DFT results

pristine (110) facet of Mo, ordered monolayer of the thiol C12H10S (R-SH → RS* + ½ H2, R = biphenyl-4-yl), surface density 3.58 molecules per nm², 1 in each cell | rev-vdW-DF2 (remark: this kind of calculation missed its lab check; such tilts were far too large) | tilt angle of the tails relative to the surface normal: 42 deg
bare α-Al2O3(0001), ordered monolayer of the carboxylic acid C13H23F3O2 (R-COOH → RCOO* + H*, R = 12,12,12-trifluorododecyl, H* on a surface anion), 2.56 molecules per nm², 1 per cell | rev-vdW-DF2 (remark: this kind of calculation missed its lab check; such tilts were far too large) | tilt angle of the tails relative to the surface normal: 60 deg
bare (001)-oriented monoclinic WO3 surface, ordered monolayer of the thiol C12H23F3S (R-SH → RS* + H*, R = 12,12,12-trifluorododecyl, H* on a surface anion), surface density 1.84 molecules per nm², 1 in each cell | rev-vdW-DF2 (remark: this kind of calculation missed its lab check; such tilts were far too large; protons moved, so the layer isn't quite the equation's product) | tilt angle of the tails relative to the surface normal: 70 deg
pristine (0001) facet of Co, ordered monolayer of the phosphonic acid C11H25O4P (R-PO(OH)2 → RPO3H* + ½ H2, R = 11-hydroxyundecyl), surface density 3.81 molecules per nm², 1 in each cell | rev-vdW-DF2 (remark: this kind of calculation missed its lab check; such tilts were far too large) | tilt angle of the tails relative to the surface normal: 51 deg
bare Cu2O(111), ordered monolayer of the thiol C11H24OS (R-SH → RS* + H*, R = 11-hydroxyundecyl, H* on a surface anion), 3.23 molecules per nm², 1 per cell | rev-vdW-DF2 (remark: this kind of calculation missed its lab check; such tilts were far too large; a non-stoichiometric surface may be more stable; includes a rearrangement of the surface) | tilt angle of the tails relative to the surface normal: 52 deg
bare (-111)-oriented monoclinic HfO2 surface, ordered monolayer of the thiol C8H18S (R-SH → RS* + H*, R = octyl, H* on a surface anion), surface density 2.29 molecules per nm², 1 in each cell | rev-vdW-DF2 (remark: this kind of calculation missed its lab check; such tilts were far too large) | tilt angle of the tails relative to the surface normal: 70 deg
pristine (111) facet of Cu, ordered monolayer of the alcohol C18H38O (R-OH → RO* + ½ H2, R = octadecyl), surface density 3.64 molecules per nm², 1 in each cell | rev-vdW-DF2 (remark: this kind of calculation missed its lab check; such tilts were far too large) | tilt angle of the tails relative to the surface normal: 48 deg
clean TiN(100) surface, ordered monolayer of the carboxylic acid C7H6O2 (R-COOH → RCOO* + ½ H2, R = phenyl), surface density 3.74 molecules per nm², 1 in each cell | rev-vdW-DF2 (remark: this kind of calculation missed its lab check; such tilts were far too large) | tilt angle of the tails relative to the surface normal: 3 deg
pristine (110) facet of W, ordered monolayer of the amine C18H39N (R-NH2 → RNH2*, R = octadecyl), surface density 3.54 molecules per nm², 1 in each cell | rev-vdW-DF2 (remark: this kind of calculation missed its lab check; such tilts were far too large) | tilt angle of the tails relative to the surface normal: 53 deg
pristine (111) facet of Ir, ordered monolayer of the thiol C18H38S (R-SH → RS* + ½ H2, R = octadecyl), surface density 5.24 molecules per nm², 1 in each cell | rev-vdW-DF2 (remark: this kind of calculation missed its lab check; such tilts were far too large) | tilt angle of the tails relative to the surface normal: 9 deg
clean GaN(10-10) surface, ordered monolayer of the thiol C8H18S (R-SH → RS* + H*, R = octyl, H* on a surface anion), surface density 3.04 molecules per nm², 1 in each cell | rev-vdW-DF2 (remark: this kind of calculation missed its lab check; such tilts were far too large) | tilt angle of the tails relative to the surface normal: 59 deg
bare (101) surface of anatase TiO2, ordered monolayer of the carboxylic acid C12H24O2 (R-COOH → RCOO* + H*, R = undecyl, H* on a surface anion), surface density 2.58 molecules per nm², 1 in each cell | rev-vdW-DF2 (remark: this kind of calculation missed its lab check; such tilts were far too large) | tilt angle of the tails relative to the surface normal: 63 deg
pristine (111) facet of Pt, ordered monolayer of the thiol C8H18S (R-SH → RS* + ½ H2, R = octyl), surface density 3.75 molecules per nm², 1 in each cell | rev-vdW-DF2 (remark: this kind of calculation missed its lab check; such tilts were far too large) | tilt angle of the tails relative to the surface normal: 49 deg
pristine (0001) facet of Ru, ordered monolayer of the carboxylic acid C11H5F17O2 (R-COOH → RCOO* + ½ H2, R = 1H,1H,2H,2H-perfluorodecyl), surface density 2.65 molecules per nm², 1 in each cell | rev-vdW-DF2 (remark: this kind of calculation missed its lab check; such tilts were far too large) | tilt angle of the tails relative to the surface normal: 51 deg
bare monoclinic ZrO2(-111), ordered monolayer of the thiol C11H24S (R-SH → RS* + H*, R = undecyl, H* on a surface anion), 2.25 molecules per nm², 1 per cell | rev-vdW-DF2 (remark: this kind of calculation missed its lab check; such tilts were far too large) | tilt angle of the tails relative to the surface normal: 67 deg
pristine (111) facet of Rh, ordered monolayer of the thiol C8H18S (R-SH → RS* + ½ H2, R = octyl), surface density 5.36 molecules per nm², 1 in each cell | rev-vdW-DF2 (remark: this kind of calculation missed its lab check; such tilts were far too large) | tilt angle of the tails relative to the surface normal: 2 deg
α-cristobalite SiO2(101) surface with 4.9 single silanol groups per nm², ordered monolayer of the silanetriol C8H20O3Si (O-H* + R-Si(OH)3 → O-Si(OH)2R* + H2O, R = octyl), surface density 2.45 molecules per nm², 1 in each cell | rev-vdW-DF2 (remark: this kind of calculation missed its lab check; such tilts were far too large; the silanes aren't cross-linked) | tilt angle of the tails relative to the surface normal: 63 deg